First-principles data

compound  space group  system  functional  remark  result
trigonal Ga2 Li3 Pd4  P-3m1  -  DFT (r2SCAN)  -  mean Bader basin volume (Li) 3.2 Å³; mean Bader basin volume (Pd) 21.2 Å³; mean Bader basin volume (Ga) 14.4 Å³
tetragonal Ru3 Ti2 V1  P4/mmm  -  DFT (r2SCAN)  -  mean Bader basin volume (Ti) 9.0 Å³; mean Bader basin volume (V) 9.7 Å³; mean Bader basin volume (Ru) 18.9 Å³
Ti2MnSi2  P4/mbm  -  DFT (r2SCAN)  -  site moments (Ti) -0.36 μB; site moments (Mn) 3.14 μB
tetragonal Sc14 Y1 Zr1  P4/mmm  -  DFT (r2SCAN)  -  volume 25 Å³/atom
monoclinic Ca2 Mo1 O6 W1  C2/m  -  r²SCAN+U  -  elastic constant (C44) 83.2 GPa; elastic constant (C55) 97.2 GPa; elastic constant (C66) 38.6 GPa; elastic constant (C15) 39.8 GPa; elastic constant (C25) -39.1 GPa; elastic constant (C35) -32.9 GPa
orthorhombic As1 Ni1 Sn1 Sr1  Cmcm  -  DFT (r2SCAN)  -  electrons per atom (filled shells, As 4s) 1.8; band centre from the Fermi level (filled shells, As 4s) -11.14 eV; electrons per atom (filled shells, As 4p) 4.0; band centre from the Fermi level (filled shells, As 4p) -3.22 eV
Ba2PdPt3Ga4  P-4m2  -  DFT (r2SCAN)  -  volume 21 Å³/atom
rhombohedral Li4 P2 Sr1  R-3m  -  DFT (r2SCAN)  -  electrons per atom (filled shells, P 3p) 4.9; band centre from the valence band top (filled shells, P 3p) -1.48 eV
tetragonal Nb1 Pt9 Zr2  P4/mmm  -  DFT (r2SCAN)  -  site moments (Nb) 0.21 μB
cubic Fe4 Nb1 Y1  F-43m  -  DFT (r2SCAN)  -  volume 15 Å³/atom
monoclinic Cl2 La4 Os1 Rh1  P2/m  -  r²SCAN+rVV10  -  interband ε2 (0.5 eV) 8.9; interband ε2 (0.75 eV) 18; interband ε2 (1 eV) 12; interband ε2 (1.25 eV) 5.9; interband ε2 (1.5 eV) 5.8; interband ε2 (2 eV) 9.6
tetragonal B1 Mg1 Pt2 Rh1  P4/mmm  -  DFT (r2SCAN)  -  interband ε2 (0.5 eV) 27; interband ε2 (0.75 eV) 29; interband ε2 (1 eV) 39; interband ε2 (1.25 eV) 40; interband ε2 (1.5 eV) 36; interband ε2 (2 eV) 29
tetragonal Cu6 Fe2 S12 Sn3 Zn1  I-4  -  DFT (r2SCAN)  -  shear modulus 30.2 GPa; Young's modulus 79.9 GPa; Poisson ratio 0.32; density 4.54 g/cm³; hydrostatic bulk modulus 76.0 GPa; universal anisotropy index 0.96
V4GaGe  P4/mmm  -  DFT (r2SCAN)  -  net moment 0.0 μB/atom
cubic Fe1 Ga1 Ni1 Ti1  F-43m  -  DFT (r2SCAN)  -  mean Bader basin volume (Ti) 9.4 Å³; mean Bader basin volume (Fe) 13.4 Å³; mean Bader basin volume (Ni) 13.8 Å³; mean Bader basin volume (Ga) 13.4 Å³
monoclinic Sc1 Sn2 Zr1  P2/c  recoil-free γ-ray resonance absorption by tin-119  DFT (r2SCAN)  -  mean isomer shift against CaSnO3 or SnO2 1.84 mm/s
cubic F6 In3 Na1  Fm-3m  -  DFT (r2SCAN)  -  nearest neighbours (In–F) 2.08 Å; nearest neighbours (Na–F) 2.24 Å
orthorhombic N1 Sc3 Sn1  Cmmm  -  DFT (r2SCAN)  -  resistivity times mean free path along worst axis 31.9 ×10⁻¹⁶ Ω m²
NaPmIn2I6  R3  -  r²SCAN+rVV10 shifted to the HSE06 gap  4f levels left out  onset of direct absorption at 1 per μm 3.35 eV; calculated onset above band gap 0.10 eV; onset of direct absorption at 10 per μm 3.44 eV; direct absorption at 589 nm 0.00 per μm; efficiency of an ideal solar cell 0.5 μm thick by direct absorption 1.9 %
monoclinic As1 Ir1 Sn1  P2_1/c  -  hybrid DFT (HSE06)  -  calculated band gap with spin-orbit coupling 0.00 eV
monoclinic Pd2 Sr5 Zn5  C2/m  -  DFT (r2SCAN)  -  interband ε2 (3 eV) 5.5; interband ε2 (5 eV) 2.9
rhombohedral Ca3 Ni8 Pt1  R-3m  -  DFT (r2SCAN)  -  electrons per atom (filled shells, Ni 3d) 8.9; band centre from the Fermi level (filled shells, Ni 3d) -1.80 eV; electrons per atom (filled shells, Pt 5d) 9.3; band centre from the Fermi level (filled shells, Pt 5d) -3.59 eV
rhombohedral Ga1 In1 Nb6  R-3  -  DFT (r2SCAN)  -  permittivity at 633 nm (ε1) -2.4; permittivity at 633 nm (ε2) 28
monoclinic Ga1 Ge6 Sr2  C2/m  -  DFT (r2SCAN)  -  mean Bader basin volume (Sr) 19.1 Å³; mean Bader basin volume (Ga) 18.9 Å³; mean Bader basin volume (Ge) 25.0 Å³
Na6FeH8  Fm-3m  -  r²SCAN + SOC  -  valence split off energy 0.080 eV; valence spin splitting 0.00 meV; valence spin splitting coefficient α 0.00 eV Å; conduction spin splitting 0.00 meV; conduction spin splitting coefficient α 0.00 eV Å
tetragonal Hf1 Pt2 Ru1  P4/mmm  -  DFT (r2SCAN)  -  colour CIELAB (L*) 75; colour CIELAB (a*) 1; colour CIELAB (b*) -6; colour CIELAB (C*) 6
tetragonal Ag2 Ca1 O12 P4  P4/nbm  -  r²SCAN shifted to the HSE06 gap  -  onset of direct absorption at 1 per μm 5.82 eV; calculated onset above band gap 1.23 eV; onset of direct absorption at 10 per μm 7.70 eV; direct absorption at 589 nm 0.00 per μm; efficiency of an ideal solar cell 0.5 μm thick by direct absorption 0.0 %
Ni3S  C2  -  DFT (r2SCAN)  -  electrons per atom (filled shells, Ni 3d) 8.9; band centre from the Fermi level (filled shells, Ni 3d) -1.95 eV; electrons per atom (filled shells, S 3p) 4.5; band centre from the Fermi level (filled shells, S 3p) -6.86 eV
CuPt-ordered In2SbAs  R3m  -  r²SCAN+rVV10  -  interband ε2 (3 eV) 11; interband ε2 (5 eV) 8.2
monoclinic C8H4ClN2OTl  P2_1/c  -  r²SCAN+rVV10  -  shear modulus 6.2 GPa; Young's modulus 16.3 GPa; Poisson ratio 0.31; density 3.05 g/cm³; hydrostatic bulk modulus 13.6 GPa; universal anisotropy index 1.7
monoclinic La1 Se4 Tl5  C2/m  -  r²SCAN+rVV10  -  electrons per atom (filled shells, Tl 6s) 1.7; band centre from the valence band top (filled shells, Tl 6s) -4.95 eV; electrons per atom (filled shells, Tl 6p) 1.1; electrons per atom (filled shells, La 5d) 1.8; electrons per atom (filled shells, La 4f) 0.2; band centre from the valence band top (filled shells, La 4f) -1.27 eV
orthorhombic Cu1 Ge3 Sr2  Fmmm  -  DFT (r2SCAN)  -  colour CIELAB (L*) 72; colour CIELAB (a*) -1; colour CIELAB (b*) -2; colour CIELAB (C*) 2